First-principles data

We ran DFT (PBEsol) on NiCuGa [#38] and found that its bulk modulus is 132 GPa.

When MgZn₂S₃ [#156] (1 GPa) is calculated with r2SCAN-L, the average volume per atom is 20.3 Å^3/atom.

When AuCd₂AlS₄ [#121] is calculated with HSE06 hybrid DFT, the calculated minimum direct energy gap is 1.838 eV.

When Zn₂GeSiP₄ [#121] is calculated with DFT (PBEsol), the bulk modulus is 88 GPa.

Measurements on unstrained Bi2O3 (β, tetragonal, P-421c) find a band gap of 2.58 eV. When HP-Bi₂O₃ (under biaxial strain of -1.6% in the (0001) plane) is calculated with r2SCAN0+SOC, the calculated minimum direct energy gap is 3.683 eV, the strain energy E_s is 3.165 meV per atom and the mean in-plane stress (negative in compression) is -2.011 GPa.

We ran PET-MAD-S 1.6 (machine-learned potential) on RbTaAs₂ [#122] (in the KTaAs₂ lattice) (remark: without LO-TO splitting) and found that its highest Γ-point phonon frequency is 340 1/cm.

When Rb₂AuBr [#166] (in the Rb₂AuCl lattice) is calculated with DFT (PBEsol), the static relative permittivity is 5.4.

We ran HSE06 hybrid DFT on TaIrAl [#107] and found that its average volume per atom is 15.1 Å^3/atom.

When alpha-cristobalite-like CO2 [P41212] is calculated with HSE06 hybrid DFT, the calculated bandgap is 8.84 eV.

When VS [#8] is calculated with HSE12s (remark: doubtful: a missing or small moment may come from starting with too little spin, or none), the calculated bandgap is 0.00 eV.

When CuCd₂InSe₄ [#8] (under biaxial strain of +2% in the (010) plane) is calculated with r2SCAN meta-GGA, the unit cell dimension a is 15.98 Å, the cell parameter along the b axis is 4.142 Å, the cell length c is 7.438 Å, the density ρ is 5.479 g cm⁻³, the average nearest-neighbor distance is 2.549 Å and the distance from cadmium to the closest atom in its first coordination shell is 2.613 Å.

When In5NAs3Sb [R3m] is calculated with DFT (PBEsol), the E_form is 0.04 eV per atom.

When Al4GaN5 [R-3m] is calculated with DFT-LDA, the calculated minimum direct energy gap is 4.016 eV.

We ran DFT-LDA on T′-La₂CuO₄ ((001) in-plane biaxial strain of +2%, no out-of-plane cell relaxation) and found that its N(E) within ~0.2 eV of E_F is 0.234 states/eV per atom.

We ran WC on KSrHgBi [#216] and found that its average volume per atom is 33.0 Å^3/atom.

We ran HSE06 hybrid DFT on Sc₂YAl₂N₅ [#160] and found that its calculated bandgap is 1.16 eV.